First-principles data

theta-alumina [C2/m], Mg_{Al}–Hf_{Al} pair, charge +1, spin 1/2, on the Al site with 6 O at a mean 1.93 Å and the Al site with 6 O at a mean 1.93 Å, about C1 symmetry, nucleus: O with 3 Al at 1.77 to 1.87 Å, 2.6 Å from the atom with the most spin
functional: DD-PBE0 on HSE06 geometries
remark: HSE06, which gave the structure, may spread the hole too far
isotropic ¹⁷O HFCC: -13.4 MHz
A_dip(¹⁷O) (A∥ = A_iso + 2A_dip): -9.92 MHz
nuclear quadrupole coupling constant of ¹⁷O: 4.01 MHz
atomic spin population (Voronoi partitioning): 0.053 electrons

baddeleyite-type hafnium oxide, Lu_{Hf}, charge +1, spin 1, about C1 symmetry, nucleus: O with 3 Hf at 2.05 to 2.17 Å, 3.86 Å from the atom with the most spin
functional: DFT-HSE06
remark: a lower, rearranged state exists
isotropic ¹⁷O HFCC: -9.36 MHz
A_dip(¹⁷O) (A∥ = A_iso + 2A_dip): -10.8 MHz
nuclear quadrupole coupling constant of ¹⁷O: -2.16 MHz
nuclear quadrupole coupling asymmetry η: 0.50
atomic spin population (Voronoi partitioning): 0.127 electrons
s-projected spin magnetization within the atom's PAW sphere: 0.003 electrons

monoclinic ZrO2 [P21/c], Ag on Zr's site, charge -2, spin 1/2, about C1 symmetry, nucleus: O with 2 Zr at 1.97 to 2.09 Å and 1 Ag at 2.08 Å, 2.08 Å from the atom with the most spin
functional: r²SCAN on HSE06 geometries
remark: in a test radical the isotropic part was over 25% off the all-electron value
isotropic ¹⁷O HFCC: -56.1 MHz
A_dip(¹⁷O) (A∥ = A_iso + 2A_dip): -18.0 MHz